crystal, case, functional, remark, number of W-O bonds per unit area across the electrode/oxide interface [per nm²], mean W-O bond length across the electrode/oxide interface [Å]
stack of monoclinic HfO2(010) between W(110) electrodes with 5.6 more O per nm², interface 2, DFT-r2SCAN, one small model of the interface, 23.4, 2.15
stack of orthorhombic Hf0.5Zr0.5O2 between W(001) electrodes with 6.0 more O per nm², interface 2, DFT-r2SCAN, one small model of the interface, 20.3, 2.06